Computed values

- Hf2RhAu3 [P4mm, #99]: DFT-LDA theoretical band gap Eg 0.00 eV
- CsKMg2SbAs [Imm2, #44]: PET-OMat-S+D3(BJ) (machine-learned potential) incompressibility 23 GPa
- Mg2LuAg [F-43m, #216], at the lattice parameters of Mg2LaAg: MS2 N(E) within ~0.2 eV of EF 0.687 states/eV per atom, mean Fermi velocity ⟨vF⟩ 5.401 10⁵ m/s
- In2Ga2SbAs3 [C2]: r2SCAN meta-GGA volumetric mass density 5.508 g/cc, mean distance to the closest neighbouring atom 2.533 Å, unit-cell edge length a 13.32 Å, b-axis lattice constant 6.014 Å, lattice constant c 6.018 Å, conventional-cell β 116.5 °
- Cs2CoS2F [P-3m1]: SOGGA11 directional harmonic mean hole mass ⟨1/mh*⟩⁻¹ 3.791 m0, shear modulus (VRH average) 16.49 GPa, aggregate Young's modulus Y (VRH) 40.80 GPa, single-crystal elastic constant C11 60.07 GPa, single-crystal elastic constant C12 13.27 GPa
- KHO [Cmc21, #36]: GGA-PBEsol wavenumber of the lowest-lying optical phonon at the Brillouin zone centre (negative if imaginary) 79.39 1/cm, mean high-frequency relative permittivity 2.574, long-wavelength index of refraction (isotropic average) 1.605 [experiment: KHO (P21/m): refractive index = 1.486 (at 589 nm, least principal value)]
- Ca4Zn [I4/mmm, #139]: r2SCAN meta-GGA (remark: without LO-TO splitting) ω_max(Γ) 175 1/cm
- Ag8TeSe3 [P1, #1]: r2SCAN meta-GGA frequency of the highest optical mode at Γ in the computed cell 174.6 1/cm, E_mix (ref. Ag2Te and Ag2Se, both P212121) 4.369 meV atom⁻¹
- In2Al5N4As3 [Cm, #8]: AM05 (remark: doubtful: it includes the strain energy of another functional's geometry) ΔHf -0.52 eV/atom
- Pb3Zn2Se2Te3 [R3m, #160], at the lattice parameters of Hg3Zn2Se2Te3: GGA-PBEsol (remark: doubtful: the gap is so narrow that the bands may be crossed or inverted) theoretical band gap Eg 0.13 eV
- Sr2In2O5 [I-42m, #121], at the lattice parameters of Ba2In2O5: r2SCAN meta-GGA mean distance to the closest neighbouring atom 2.182 Å, mean distance d_avg of the 6 nearest atoms from the Sr site 2.693 Å
- Ga2AlN2As [Cm, #8]: r2SCAN meta-GGA ΔHf -0.58 eV/atom
- orthorhombic SrCuO2, (010) in-plane biaxial strain of -1%: WC (remark: doubtful: a missing or small moment may come from starting with too little spin, or none) N(E) within ~0.2 eV of EF 0.173 states/eV per atom
- InGaSTe2 [Cc, #9], (001) in-plane biaxial strain of -1.5%, no out-of-plane cell relaxation: HSE06 hybrid DFT theoretical min. direct gap 2.122 eV
- Cs2ZnO2 [Ibam, #72]: GW (G0W0@r²SCAN) theoretical min. direct gap 3.615 eV
- cubic SnO2 [Pa-3, #205], [110], [001] shear strain component = +1.5%: HSE06 hybrid DFT wavenumber of the lowest-lying optical phonon at the Brillouin zone centre (negative if imaginary) 112.1 1/cm
- NaZnAsO4 [I-4, #82]: r2SCAN meta-GGA (remark: doubtful) directional harmonic mean hole mass ⟨1/mh*⟩⁻¹ 3.023 m0
- AuCuIn2Te4 [I-4, #82]: r2SCAN meta-GGA (remark: doubtful: the gap is so narrow that the bands may be crossed or inverted) theoretical min. direct gap 0.060 eV
- CoNi2 [I4/mmm, #139], (001) in-plane biaxial strain of +1%, no out-of-plane cell relaxation: r2SCAN meta-GGA N(E) within ~0.2 eV of EF 0.846 states/eV per atom, mean Fermi velocity ⟨vF⟩ 3.826 10⁵ m/s, spin polarisation near the Fermi level -63.46 %, maximum site-projected spin moment 1.992 μ_B, elastic strain energy 3.319 meV atom⁻¹, average of the two in-plane principal stresses (tension taken as positive) 4.728 GPa
- Sc2CS [R3m, #160], (0001) in-plane biaxial strain of +2%, no out-of-plane cell relaxation: r²SCANh theoretical min. direct gap 1.543 eV
- CaBi2ZrO6 [R3, #146], at 6 GPa: AM05 volume per atom 14.2 A^3/atom
- MgScIrSi [F-43m]: r2SCAN meta-GGA directional harmonic mean hole mass ⟨1/mh*⟩⁻¹ 0.422 m0
- PbTi2O5 [C2, #5], at the lattice parameters of BaTi2O5: HSE06 hybrid DFT wavenumber of the lowest-lying optical phonon at the Brillouin zone centre (negative if imaginary) -50.69 1/cm
- YPd2Sn [Fm-3m, #225], at 10 GPa: AM05 N(E) within ~0.2 eV of EF 0.495 states/eV per atom, mean Fermi velocity ⟨vF⟩ 4.963 10⁵ m/s